| compound | symmetry | system | theory | remark | substitution energy [eV] |
|---|---|---|---|---|---|
| Ga₂B₄As₃Sb₃ | P3m1 | boron-site silicon (site 3 of 4), 1 of 12 replaced | DFT-HSE06 | doubtful: it includes the strain energy of another functional's geometry | 1.27 |